Within r2SCAN+rVV10, MoO2Cl2 adsorbed on a full inhibitor layer of bis(dimethylamino)dimethylsilane (bound by SiMe2(NMe2)2 + H* → SiC4H12N* + C2H7N; 2.1 per nm²) on amorphous SiO2 film surface with an areal OH density of 4.1/nm² (in-plane cell area 1.45 nm²) (remark: not checked against measurements; one patch of a glass that a learned potential made; the slab has a lower form) is found to have a non-dissociative adsorption energy (negative if bound) of -0.91 eV.